Computed values

crystal	space group	system	method	remark	result
Sr2Cu3S4O	No. 44	-	MACE-MPA-0 (machine-learned potential)	-	energy of formation -0.94 eV/atom
potassium cobalt chloride (KCoCl3)	-	slab cut parallel to the (10-10) plane, about 12 Å thick (on the ordered crystal's own axes), with Rb for the outermost K	HSE	doubtful	calculated band gap 3.73 eV
ilmenite-type zinc metagermanate	No. 148	zinc-site gold, 1 in 8	LDA	doubtful: it includes the strain energy of another functional's geometry	substitution energy 5.29 eV
Ti2CSi	P63/mmc	neutral C-on-Si antisite, 32-atom cell, from the pure elements	PET-OMat-S (machine-learned potential)	-	defect formation energy 2.71 eV